Formula, Symmetry, Case, Method, Remark, Surface energy [J/m2]
Y3AlN (110) surface, Cmcm, 13.6 Å film, PET-MAD-S 1.6 (machine-learned potential), -, 1.1
Hf5MoRu4 (101) surface, P4/mmm, 9.5 Å film, HSE06, doubtful: it includes the strain energy of another functional's geometry, 2.9
MgBeSe2 (110) surface, I-42d, 10.0 Å film, r2SCAN+D3(BJ), doubtful: it includes the strain energy of another functional's geometry, 0.7
Pb4SnSSe4 (110) surface, I4/m, 13.5 Å film, MS-B86bl, doubtful: it includes the strain energy of another functional's geometry, 0.2